First-principles data

At the DD-PBE0 on HSE06 geometries level, S_{C}–V_{Si} in 4H-carborundum (space group P63mc) (4H polytype, charge -1, spin 1/2, on the hexagonal site of C and the quasi-cubic site of Si, about C1 symmetry, nucleus: Si with 4 C at 1.84 to 1.89 Å, 1.84 Å from the atom with the most spin) (remark: the isotropic part lacks core polarization) shows a Si-29 contact hyperfine constant of 30.4 MHz and a ²⁹Si anisotropic HFCC A_aniso (A∥ = A_iso + 2A_aniso) of 0.74 MHz.